DFT results

* I in place of one Rh atom 2.2 Å below the Rh(111) surface: rev-vdW-DF2 (remark: this method missed its lab check on pure metals) E_sub (I from HI(g) − ½H2(g), Rh to Rh(s)) 2.09 eV, ΔE_seg (this site minus the equivalent site at 4.3 Å depth) -0.15 eV